First-principles data

rVV10 run on ordered SnTe0.25S1.75 (space group P3m1, trigonal), (0001)-plane biaxial strain: +3% finished: strain energy per atom = 14.44 meV per atom, average in-plane stress (σxx + σyy)/2 (tensile > 0) = 2.933 GPa
CHGNet 0.3.0 (machine-learned potential) run on CGeSi2 (space group Pmc21, orthorhombic), (100) in-plane biaxial strain of -1.5%, no out-of-plane cell relaxation (remark: doubtful: it relaxed to a cell whose proportions differ from the given one's by over 8%) finished: strain energy per atom = 7.539 meV per atom, average in-plane stress (σxx + σyy)/2 (tensile > 0) = -5.746 GPa
SevenNet-l3i5+D3(BJ) (machine-learned potential) run on β-indium monoselenide (space group P63/mmc, hexagonal), (0001)-plane biaxial strain: +2% finished: strain energy per atom = 5.723 meV per atom, average in-plane stress (σxx + σyy)/2 (tensile > 0) = 1.472 GPa
r2SCAN meta-GGA run on AgGa5In (space group P4/mmm, tetragonal), (110) in-plane biaxial strain of +2.4%, no out-of-plane cell relaxation (remark: doubtful) finished: strain energy per atom = 5.959 meV per atom